Ba2LaB18 in P4/mmm
functional: r2SCAN meta-GGA
lightness (L*): 59
redness (a*): -5
yellowness (b*): -3
chroma (C*_ab): 6